First-principles data

monoclinic ordered Sn0.5Si3.5C (No. 8)
functional: optB86b-vdW
density of states within about 0.4 eV of the Fermi energy: 0.060 states/eV per atom

Co2CuSi2 (P4/mbm), Ga substituting for Si, 1 in 12
functional: r²SCAN
density of states within about 0.4 eV of the Fermi energy: 0.337 states/eV per atom

rhombohedral Eu3Pt2 (No. 148)
functional: GGA-PBEsol
density of states within about 0.4 eV of the Fermi energy: 4.398 states/eV per atom
spin polarization near the Fermi level: 91.33 %
max. atomic spin moment ms: 6.685 μ_B

monoclinic MgSc2ZrO (No. 10), F_O center, 1 in every 6 substituted
functional: BEEF-vdW
density of states within about 0.4 eV of the Fermi energy: 0.712 states/eV per atom

hexagonal Nb2W5C2N5 (No. 187), Zr_W center (site 1 of 3), Zr doping level: 6.67%
functional: r²SCAN
density of states within about 0.4 eV of the Fermi energy: 0.288 states/eV per atom

tetragonal NbVMo6 (No. 123), Ti_Mo center (site 2 of 3), 1 in every 24 substituted
functional: OFR2
density of states within about 0.4 eV of the Fermi energy: 0.599 states/eV per atom

InAl5N3P3 (P3m1), neutral P vacancy (next to 1 Al and 3 In), 48-atom cell
functional: r²SCAN-L
density of states within about 0.4 eV of the Fermi energy: 0.082 states/eV per atom

hexagonal NbNi2 (No. 194), V_Ni^× center (site 2 of 2), calculated in a cell of 36 atoms
functional: GGA-PBEsol
density of states within about 0.4 eV of the Fermi energy: 1.353 states/eV per atom